Computed values

Calculations on the (11-20) surface of MgZnO2 (space group P3m1) (4.9 Å film) with DFT (PBEsol) yield a conduction band minimum below the vacuum level of 3.63 eV.